Simulation summary

Br2 I2 K2 Te1 [#59]
functional: PBEsol
relative energy E_rel (reference: Fmmm ordering): 5.552 meV per atom

Nb2 Ni1 [#69], ordered variant in Fmm2
functional: HSE06
remark: doubtful: it includes the strain energy of another functional's geometry
relative energy E_rel (reference: Fmmm ordering): -0.005 meV per atom